DFT results

LAK gives Li2HfTiRh2Pb2 [P-4m2] an absorption edge at α = 10 μm⁻¹ of 1.552 eV, a R at 589 nm of 54.33 %, a real part of the complex refractive index at 589 nm of 5.065, an imaginary part of the refractive index at 589 nm of 2.752, a real part of the complex refractive index at 193 nm of 1.175 and an imaginary part of the refractive index at 193 nm of 2.269.
HSE03 gives In₃GaS₆ [No. 1] an absorption edge at α = 10 μm⁻¹ of 3.603 eV, a R at 589 nm of 18.75 %, a real part of the complex refractive index at 589 nm of 2.527, an imaginary part of the refractive index at 589 nm of 0.021, a real part of the complex refractive index at 193 nm of 2.437 and an imaginary part of the refractive index at 193 nm of 1.470.
DFT (PBEsol) predicts that Mg₄SnSe₃Te₂ [No. 8] has an absorption edge at α = 10 μm⁻¹ of 1.872 eV, a R at 589 nm of 41.15 %, a real part of the complex refractive index at 589 nm of 4.257, an imaginary part of the refractive index at 589 nm of 1.141, a real part of the complex refractive index at 193 nm of 1.542 and an imaginary part of the refractive index at 193 nm of 2.529.
r2SCAN+D3(BJ) predicts that VSeSH [Pm] has an absorption edge at α = 10 μm⁻¹ of 2.038 eV, a R at 589 nm of 48.04 %, a real part of the complex refractive index at 589 nm of 5.428, an imaginary part of the refractive index at 589 nm of 0.681, a real part of the complex refractive index at 193 nm of 0.997 and an imaginary part of the refractive index at 193 nm of 1.872.